Computed values

H3O⁺-assisted aqueous-phase cleavage of the Si-O bond at Si(OH)2-O in the ring Si(OH)2O(SiH2O)4 by H3PO4, standing for SiO2, 3 further explicit waters, etchant at 1 mol/L, its parts already together, associative path by ωB97M-V/SMD//B3LYP-D4 (remark: this method missed its lab check) => G_rel of the reactant complex (RC) at 25 °C, with the infinitely separated reactants set to zero 24.5 kJ mol⁻¹, Gibbs free energy of the first transition state (Si-O bond formation) relative to the separated reactants at 25 °C 64.9 kJ mol⁻¹, Gibbs energy change from the separated reactants to the first intermediate (adduct) at 25 °C 54.8 kJ mol⁻¹, free energy of the hydrogen-transfer transition state TS2 with respect to the isolated reactants at 25 °C 63.7 kJ mol⁻¹, G_rel of intermediate 2 (adduct, 25 °C, reference: reactants at infinite separation) 62.4 kJ mol⁻¹, G(product complex) − G(separated reactants) at 25 °C 37.6 kJ mol⁻¹
Si-O bond breaking by acid hydrolysis (H3O⁺, aqueous) in the Si(CH3)2(OH)-OH cluster model of a low-dielectric-constant organosilicate, 3 further explicit waters, etchant at 1 mol/L, associative path by LC-ωPBE-D3(BJ)/SMD//B3LYP-D4 (remark: this method missed its lab check; probably too high, as the hydronium must stay beside the bond) => G_rel of the reactant complex (RC) at 25 °C, with the infinitely separated reactants set to zero 31.6 kJ mol⁻¹, ΔG(INT) vs. separated reactants (adduct, 25 °C) 80.4 kJ mol⁻¹, G(product complex) − G(separated reactants) at 25 °C 30.8 kJ mol⁻¹
Ge-Si bond breaking by HF(aq) in SiGe modeled as a GeH2F-SiH3 cluster, 3 further explicit waters, etchant at 1 mol/L, direct path with no adduct by ωB97M-V/C-PCM//B3LYP-D4 (remark: this method missed its lab check) => G_rel of the reactant complex (RC) at 25 °C, with the infinitely separated reactants set to zero 21.7 kJ mol⁻¹, relative Gibbs energy of the TS at 25 °C (Ge-F formation, Ge-Si cleavage and 3 H transfers, separated reactants = 0) 174.3 kJ mol⁻¹, G(product complex) − G(separated reactants) at 25 °C -2.8 kJ mol⁻¹
wet-etch cleavage of the Si-C bond of Si(OH)3-CF3 by HF2⁻ in water (cluster stand-in for an as-deposited or plasma-exposed low-k film), 3 further explicit waters, etchant at 1 mol/L, associative path by ωB97M-V/SMD//B3LYP-D4 (remark: this method missed its lab check) => G_rel of the reactant complex (RC) at 25 °C, with the infinitely separated reactants set to zero 3.4 kJ mol⁻¹, relative Gibbs energy of TS1 (Si-F bond forming and H transfer, 25 °C, separated reactants taken as zero) 10.7 kJ mol⁻¹, ΔG(INT) vs. separated reactants (adduct, 25 °C) -15.2 kJ mol⁻¹, G_rel(TS2) at 25 °C (Si–C bond rupture and H transfer, separated reactants = 0) 51.8 kJ mol⁻¹, G(product complex) − G(separated reactants) at 25 °C -111.9 kJ mol⁻¹
OH⁻ attack on Si(OH)3-F in water leading to Si–F cleavage, 1 further explicit water, etchant at 1 mol/L, associative path by ωB97M-V/SMD//B3LYP-D4 (remark: this method missed its lab check; with so few waters the separated reactants lie too high, so the etchant seems too reactive) => G_rel of the reactant complex (RC) at 25 °C, with the infinitely separated reactants set to zero -39.9 kJ mol⁻¹, relative Gibbs energy of TS1 (Si-O bond forming and H transfer, 25 °C, separated reactants taken as zero) 5.7 kJ mol⁻¹, ΔG(INT) vs. separated reactants (adduct, 25 °C) -49.8 kJ mol⁻¹, ΔG(isolated reactants → transition state 2) for cleavage of the Si–F bond at 25 °C -38.4 kJ mol⁻¹, G(product complex) − G(separated reactants) at 25 °C -52.9 kJ mol⁻¹
Si(OH)3-Si(SiH3)2GeH3 as a SiGe cluster model, Si-Si bond oxidized by HO2⁻(aq), 3 further explicit waters, etchant at 1 mol/L, multistep oxidation by r2SCAN-D4/SMD//B3LYP-D4 (remark: this method missed its lab check) => G_rel of the reactant complex (RC) at 25 °C, with the infinitely separated reactants set to zero -23.6 kJ mol⁻¹, Gibbs free energy of the first transition state (Si-O bond formation) relative to the separated reactants at 25 °C 18.8 kJ mol⁻¹, ΔG(INT) vs. separated reactants (adduct, 25 °C) -10.3 kJ mol⁻¹, ΔG(TS2) vs. separated reactants (Si–O forming, Si–Si and O–O breaking, 2 H transfers, 25 °C) -14.1 kJ mol⁻¹, G(product complex) − G(separated reactants) at 25 °C -520.9 kJ mol⁻¹
Si–C bond cleavage in the SiC or SiCO cluster model SiF3-CH2CH2SiH3 by OH⁻ in aqueous solution, 3 further explicit waters, etchant at 1 mol/L, associative path by ωB97M-V/SMD//B3LYP-D4 (remark: this method missed its lab check) => G_rel of the reactant complex (RC) at 25 °C, with the infinitely separated reactants set to zero 32.3 kJ mol⁻¹, ΔG(INT) vs. separated reactants (adduct, 25 °C) -52.1 kJ mol⁻¹, relative Gibbs free energy of transition state 2 vs. separated reactants, Si–O bond forming, Si–C bond breaking and H transfer, at 25 °C 90.2 kJ mol⁻¹, G(product complex) − G(separated reactants) at 25 °C -156.2 kJ mol⁻¹
Si(GeH3)3-H + ClO⁻ reaction (Si-H oxidation in water, cluster model of SiGe), 3 further explicit waters, etchant at 1 mol/L, multistep oxidation by PBE0-D3(BJ)/SMD//B3LYP-D4 (remark: this method missed its lab check) => G_rel of the reactant complex (RC) at 25 °C, with the infinitely separated reactants set to zero 31.1 kJ mol⁻¹, Gibbs free energy of the first transition state (Si-O bond formation) relative to the separated reactants at 25 °C 51.4 kJ mol⁻¹, ΔG(INT) vs. separated reactants (adduct, 25 °C) 47.7 kJ mol⁻¹, Gibbs energy of TS II relative to the separated reactants, H–O bond formation, Si–H bond cleavage and O–Cl bond cleavage, 25 °C 79.1 kJ mol⁻¹, G(product complex) − G(separated reactants) at 25 °C -355.9 kJ mol⁻¹
Si-Ge bond breaking by HF(aq) in SiGe modeled as a Si(GeH3)(SiH3)(OH)-GeH3 cluster, 3 further explicit waters, etchant at 1 mol/L, associative path by ωB97M-V/SMD//B3LYP-D4 (remark: this method missed its lab check) => G_rel of the reactant complex (RC) at 25 °C, with the infinitely separated reactants set to zero 20.1 kJ mol⁻¹, Gibbs energy change from the separated reactants to the first intermediate (adduct) at 25 °C 57.1 kJ mol⁻¹, ΔG(isolated reactants → transition state 2) for cleavage of the Si–Ge bond at 25 °C 72.0 kJ mol⁻¹, Gibbs free energy of the second intermediate (bond cleaved, new group on the central atom) relative to the separated reactants at 25 °C 56.6 kJ mol⁻¹, Gibbs free energy of TS3 (2 H transfers) relative to the separated reactants at 25 °C 61.3 kJ mol⁻¹, G(product complex) − G(separated reactants) at 25 °C -71.3 kJ mol⁻¹
wet-etch step in which aqueous HF2⁻ breaks the Nb-O bond of the Nb2O5 cluster model NbO(OH)2-ONbO(OH)2, 3 further explicit waters, etchant at 1 mol/L, a path on which the metal first binds the new group by PBE0-D3(BJ)/SMD//B3LYP-D4 (remark: this method missed its lab check; includes the metal's uptake of water; the metal may hold too few waters; forms with a further bridge, which can be much lower, were left out) => G_rel of the reactant complex (RC) at 25 °C, with the infinitely separated reactants set to zero -10.1 kJ mol⁻¹, Gibbs free energy of TS2 (Nb–F bond formation) relative to the separated reactants at 25 °C -27.3 kJ mol⁻¹, free energy of intermediate 2, with the bond unbroken and a new non-aqua ligand on the metal centre, relative to the isolated reactants at 25 °C -77.5 kJ mol⁻¹, G(product complex) − G(separated reactants) at 25 °C -51.5 kJ mol⁻¹
the aqueous cleavage of the Zr-N bond of Zr(OH)3-NHZr(OH)3 (a cluster model of the oxidised surface of a nitride of Zr) by OH⁻, 3 further explicit waters, etchant at 1 mol/L, hydrolysis by PBE0-D3(BJ)/SMD//B3LYP-D4 (remark: this method missed its lab check; includes the metal's uptake of water; the metal may hold too few waters; forms with a further bridge, which can be much lower, were left out) => G_rel of the reactant complex (RC) at 25 °C, with the infinitely separated reactants set to zero -149.2 kJ mol⁻¹, G(product complex) − G(separated reactants) at 25 °C -187.7 kJ mol⁻¹
aqueous cleavage of the Ga-O bond of Ga(OH)2(H2O)-OSn(OH)3 (a cluster model of an oxide of In, Ga, Zn or Sn, such as IGZO or ITO) by acid hydrolysis with H3O⁺, 3 further explicit waters, etchant at 1 mol/L, hydrolysis by r2SCAN-D4/SMD//B3LYP-D4 (remark: this method missed its lab check; a structure keeps a stray imaginary mode; includes the metal's uptake of water; the metal may hold too few waters; forms with a further bridge, which can be much lower, were left out) => G_rel of the reactant complex (RC) at 25 °C, with the infinitely separated reactants set to zero -84.6 kJ mol⁻¹